Within r²SCAN, Mg2HgZn3Te6 (space group #156) is found to have a formation energy of -0.65 eV atom⁻¹. Within HSE, SrRuFeB2 (space group #119) is found to have a formation energy of -0.23 eV atom⁻¹. CsLiGeF6 (space group P312) was studied in PET-MAD-S 1.6 (machine-learned potential), where its formation energy equals -2.99 eV atom⁻¹. Na5Sn2 (space group #166) was studied in DFT-LDA, where its formation energy equals -0.18 eV atom⁻¹. ZrRu3C (space group #221) was studied in GGA-PBEsol, where its formation energy equals -0.37 eV atom⁻¹. Within BEEF-vdW, Mg4Co (space group I4/m) is found to have a formation energy of 0.05 eV atom⁻¹. Within AM05, LaYPtPd (space group #38) is found to have a formation energy of -0.95 eV atom⁻¹. Within GGA-PBEsol, La2Ir2GeSi (space group #99) is found to have a formation energy of -0.88 eV atom⁻¹.